| Crystal | Space group | Method | Hole mass (harmonic mean over directions) [m_e] |
|---|---|---|---|
| BiGaO3 | I4/mcm | DFT (r2SCAN) | 1.536 |